compound; case; functional; remark; result
amorphous HfO₂ with a surface OH density of 6.7 nm⁻²; "band of the bend of OH bonded to two Hf (the highest in wavenumber of 5 such; one mode per cell) at the reacting site before the step O-HfCl3* + H2O → O-HfCl2(OH)* + HCl (earlier: HfCl4 binds at O-H and loses Cl as HCl), 1.2 nm² cell"; DFT-PBEsol; "not checked against measurements; one small patch, and a learned potential made the glass"; infrared intensity (per cell, field normal to the surface) 4.8 km/mol
gas-phase protolysis Sc(MeCp)3 + HCOOH → Sc(HCOO)(MeCp)2 + MeCpH; MeCpH: 1-methylcyclopentadiene; transition-state theory with Eckart tunneling on PW6B95-D3(BJ)//ωB97X-D3(BJ); "the same calculation in ωB97M-V missed its lab check on rates; overstated, as the saddle lies below the reactants"; "log10 of the rate constant in cm³ molecule⁻¹ s⁻¹ (100 °C, high-pressure limit) -10.8; log10 of the rate constant in cm³ molecule⁻¹ s⁻¹ (200 °C, high-pressure limit) -11.7; log10 of the rate constant in cm³ molecule⁻¹ s⁻¹ (300 °C, high-pressure limit) -12.2; log10 of the rate constant in cm³ molecule⁻¹ s⁻¹ (400 °C, high-pressure limit) -12.6"